| Crystal | Case | Method | Remark | Result |
|---|---|---|---|---|
| the reaction CH3OH* → CH3O* + H* on Mo(110) precovered with 5.3 Cl per nm² | 1.12 nm² cell | harmonic transition-state theory on optB88-vdW//rev-vdW-DF2 | the same calculation in rev-vdW-DF2 missed its lab check on clean surfaces' barriers; the layer rearranges into a higher form than its reference, and a lower one may exist; any barrier to entering the layer is left out | log10(reaction probability per collision from the gas) at 300 °C, site blocking by the layer ignored -1.0 |
| reaction Ir(C2H4)2(Cp)* → Ir(cyclo[CCHCHCHCH])(C2H4)2* + H* on Ir(211) precovered with 7.7 NH per nm² | supercell area of 1.82 nm² | harmonic transition-state theory on rev-vdW-DF2 | this method missed its lab check on clean surfaces' barriers; any barrier to entering the layer is left out; may be too fast, as any rise to the separated fragments isn't counted | log10(reaction probability per collision from the gas) at 300 °C, site blocking by the layer ignored -2.5 |
| the reaction (CH3)2NNH2* → N(CH3)2* + NH2* on Ru(0001) precovered with 2.0 CH2CHCHCH2 per nm² | 1.02 nm² cell | harmonic transition-state theory on RPBE//rev-vdW-DF2 | any barrier to entering the layer is left out; may be too fast, as any rise to the separated fragments isn't counted | log10(reaction probability per collision from the gas) at 300 °C, site blocking by the layer ignored -9.5 |
| reaction Co(iPr-amd)2* → Co(iPr-amd)* + iPr-amd* on Si-terminated CoSi2(111) precovered with 2.0 N(CH3)2 per nm² | 1.49 nm² cell, iPr-amd: N,N'-diisopropylacetamidinate | harmonic transition-state theory on RPBE//rev-vdW-DF2 | a lower path may have been missed; only an estimate, as no saddle converged; may be too fast, as any rise to the separated fragments isn't counted; may be bound too weakly, as this method favours another spin | log10(reaction probability per collision from the gas) at 300 °C, site blocking by the layer ignored -40.1 |
| reaction CoCp2* → Co(cyclo[CCHCHCHCH])(Cp)* + H* on Co/Si-terminated CoSi(100) precovered with 1.9 (Cp) per nm² | supercell area of 1.56 nm² | harmonic transition-state theory on r²SCAN+rVV10//rev-vdW-DF2 | the same calculation in rev-vdW-DF2 missed its lab check on clean surfaces' barriers; any barrier to entering the layer is left out; the slab's lower magnetic state isn't used; may be too fast, as any rise to the separated fragments isn't counted | log10(reaction probability per collision from the gas) at 300 °C, site blocking by the layer ignored 0.0 |
| reaction Al(C₂H₅)₃* → Al(C₂H₅)₂* + C₂H₅* on Al/Rh-terminated RhAl(110) precovered with 5.9 Cl per nm² | supercell area of 1.01 nm² | harmonic transition-state theory on optB88-vdW//rev-vdW-DF2 | the same calculation in rev-vdW-DF2 missed its lab check on clean surfaces' barriers; the saddle has no imaginary mode on a rigid slab; the layer rearranges into a higher form than its reference, and a lower one may exist; any barrier to entering the layer is left out; may be too fast, as any rise to the separated fragments isn't counted | log10(reaction probability per collision from the gas) at 300 °C, site blocking by the layer ignored -0.3 |
| reaction Al(N(CH3)2)2(CH3)* → Al(N(CH3)2)(CH3)* + N(CH3)2* on Al-terminated Al3Ti(110) precovered with 8.6 C per nm² | supercell area of 1.4 nm² | harmonic transition-state theory on optB88-vdW//rev-vdW-DF2 | the same calculation in rev-vdW-DF2 missed its lab check on clean surfaces' barriers; the layer has a lower arrangement that the search missed; the surface itself rearranges; counts from the reactant's rearranged layer; may include a further rebuilding of the surface; any barrier to entering the layer is left out | log10(reaction probability per collision from the gas) at 300 °C, site blocking by the layer ignored 0.0 |
| reaction Rh(acac)(cod)* → Rh(cyclo[CH2CH2CHCHCH2CHCHCH])(acac)* + H* on Rh(211) precovered with 7.9 O per nm² | 1.78 nm² cell, acac: acetylacetonate, cod: 1,5-cyclooctadiene | harmonic transition-state theory on RPBE//rev-vdW-DF2 | the barrier may be too high, as the path starts above the reactants' lowest state; the surface itself rearranges; any barrier to entering the layer is left out; may be too fast, as any rise to the separated fragments isn't counted | log10(reaction probability per collision from the gas) at 300 °C, site blocking by the layer ignored -22.3 |
| reaction Sc(Me-amd)3* → Sc(CH3NC(CH3)NCH2)(Me-amd)2* + H* on Al/Sc-terminated Al3Sc(111) precovered with 10.3 Sc per nm² | 2.03 nm² cell, Me-amd: N,N'-dimethylacetamidinate | harmonic transition-state theory on rev-vdW-DF2 | this method missed its lab check on clean surfaces' barriers; the barrier may be too high, as the path starts above the reactants' lowest state; the surface itself rearranges; may be too fast, as any rise to the separated fragments isn't counted | reactive sticking coefficient at 300 °C (log10) 0.0 |
| reaction SiH₂I₂* → SiH₂I* + I* on Ni-terminated δ-Ni₂Si(100) (b < a < c) with 22.9 Ni per nm² preadsorbed | supercell area of 1.05 nm² | harmonic transition-state theory on RPBE//rev-vdW-DF2 | the saddle is mainly another motion than the bond's breaking; further bonds break past the saddle | reactive sticking coefficient at 300 °C (log10) -2.9 |
| reaction Al(N(CH3)2)3* → Al(N(CH3)2)2* + N(CH3)2* on Al-terminated RuAl(100) precovered with 14.9 Al per nm² | supercell area of 1.61 nm² | harmonic transition-state theory on optB88-vdW//rev-vdW-DF2 | the same calculation in rev-vdW-DF2 missed its lab check on clean surfaces' barriers; the layer is metastable; may be too fast, as any rise to the separated fragments isn't counted | reactive sticking coefficient at 300 °C (log10) 0.0 |
| reaction TiCpCl3* → TiCl3* + (Cp)* on Al-terminated γ-TiAl(110) precovered with 5.8 C2H5 per nm² | supercell area of 1.37 nm² | harmonic transition-state theory on RPBE//rev-vdW-DF2 | the surface itself rearranges; the layer rearranges into a higher form than its reference, and a lower one may exist; may include a further rebuilding of the surface; only an estimate, as no saddle converged; may be too fast, as any rise to the separated fragments isn't counted | log10(reaction probability per collision from the gas) at 300 °C, site blocking by the layer ignored -55.6 |